r2SCAN gives Ag2ZnIn (Cmmm, orthorhombic) a lattice constant a of 5.952 Å, a lattice constant b of 7.837 Å, a lattice constant c of 3.073 Å, a density of 9.175 g/cm³ and a mean distance to the nearest neighbour of 2.901 Å.
r2SCAN gives Sc2SnSb (R-3m, rhombohedral) a lattice constant a of 4.009 Å, a lattice constant c of 21.95 Å, a density of 5.387 g/cm³ and a mean distance to the nearest neighbour of 2.926 Å.
HSE06 predicts that Sr3VPO8 (R3m, rhombohedral) (under an applied pressure of 5 GPa) has a lattice constant a of 5.413 Å, a lattice constant c of 19.74 Å, a density of 4.702 g/cm³, a mean distance to the nearest neighbour of 1.802 Å, a shortest distance from V to its first shell of neighbours of 1.664 Å and a longest distance from V to its first shell of neighbours of 1.685 Å.
HSE06 predicts that Pb5S2Se2Te (R3m, rhombohedral) (+2% uniaxial deformation along [0001]) has a lattice constant a of 4.329 Å, a lattice constant c of 54.42 Å, a density of 7.816 g/cm³, a mean distance to the nearest neighbour of 3.012 Å, a shortest distance from Te to its first shell of neighbours of 3.162 Å and a longest distance from Te to its first shell of neighbours of 3.293 Å.